Simulation summary

Task: estimate the DFT-PBEsol result for W3Se4Te2 (space group P-3m1) (remark: doubtful: it includes the strain energy of another functional's geometry).
Answer: formation energy per atom -0.1 eV atom⁻¹

Experimentally, HgO (Pnma) has a formation enthalpy of -90.83 kJ/mol, or -0.4707 eV/atom (montroydite (red, orthorhombic), 298.15 K).
Task: estimate the DFT (LDA) result for orthorhombic HgO (remark: doubtful: it includes the strain energy of another functional's geometry).
Answer: formation energy per atom -0.5 eV atom⁻¹

Q: What does hybrid DFT (HSE06) give for Al4RhNi (space group I422, #97)?
A: The formation energy per atom is -0.7 eV atom⁻¹.

Task: estimate the rev-vdW-DF2 result for GaB3N2As2 (space group Imm2, #44).
Answer: formation energy per atom 0.2 eV atom⁻¹

Task: estimate the PET-MAD-S 1.6+D3(BJ) (machine-learned potential) result for Ga3Al4Sb7 (space group I-4m2, #119).
Answer: formation energy per atom -0.2 eV atom⁻¹

Q: What does DFT-PBEsol give for Ga4InN5 (space group Immm)?
A: The formation energy per atom is 0.0 eV atom⁻¹.

Task: estimate the SOGGA result for CsCdBiBr6 (space group P312, #149).
Answer: formation energy per atom -1.2 eV atom⁻¹

Q: What does r²SCAN+D3(BJ) give for SnSiC (space group Imm2)?
A: The formation energy per atom is 0.6 eV atom⁻¹.

Q: What does MACE-MPA-0 (machine-learned potential) give for La4Ti4SiGeO18 (space group Cm, #8)?
A: The formation energy per atom is -3.3 eV atom⁻¹.

Task: estimate the DFT (LDA) result for Ti4RhCu3 (space group P4mm, #99) (remark: doubtful: it includes the strain energy of another functional's geometry).
Answer: formation energy per atom -0.2 eV atom⁻¹

Task: estimate the TM result for Rb2ZnGeTe4 (space group I-42m, #121).
Answer: formation energy per atom -0.6 eV atom⁻¹

Task: estimate the BLYP result for Ag3TaSSe3 (space group R3m, #160) (remark: doubtful: it includes the strain energy of another functional's geometry).
Answer: formation energy per atom -0.5 eV atom⁻¹

Task: estimate the r²SCAN+rVV10 result for Pt3Se4TeS (space group Cm) (remark: doubtful: it includes the strain energy of another functional's geometry).
Answer: formation energy per atom -0.4 eV atom⁻¹

Task: estimate the BLYP result for TiAg2Sb (space group P4/mmm, #123).
Answer: formation energy per atom 0.0 eV atom⁻¹

Task: estimate the r²SCAN+rVV10 result for MgNi2Ga (space group P4/mmm, #123).
Answer: formation energy per atom -0.3 eV atom⁻¹

Task: estimate the SCAN result for K2NbRuO6 (space group Fm-3m) (remark: doubtful: it includes the strain energy of another functional's geometry).
Answer: formation energy per atom -2.0 eV atom⁻¹

Task: estimate the r²SCAN+rVV10 result for BaMnRhP2 (space group I-4m2, #119).
Answer: formation energy per atom -1.0 eV atom⁻¹

Task: estimate the hybrid DFT (HSE06) result for CoNiP (space group P4/nmm, #129).
Answer: formation energy per atom -0.4 eV atom⁻¹

Q: What does r²SCAN+SOC give for Ba2CaSbBr2Cl (space group P4/mmm, #123)?
A: The formation energy per atom is -2.1 eV atom⁻¹.

Q: What does DFT (r2SCAN) give for Cr2Ru5Ir (space group I4/mmm, #139) (remark: not the ground state; doubtful)?
A: The formation energy per atom is 0.1 eV atom⁻¹.

Q: What does hybrid DFT (HSE06) give for Ti6Al2P (space group P-62m, #189) (remark: doubtful: it includes the strain energy of another functional's geometry)?
A: The formation energy per atom is -0.6 eV atom⁻¹.

Q: What does DFT-PBEsol give for TiWSi2C4 (space group P3m1)?
A: The formation energy per atom is 0.0 eV atom⁻¹.

Task: estimate the DFT-PBEsol result for chalcopyrite CuAlTe2.
Answer: formation energy per atom -0.3 eV atom⁻¹

Q: What does DFT-PBEsol give for Ga3AlAs3N (space group Pmm2, #25)?
A: The formation energy per atom is -0.3 eV atom⁻¹.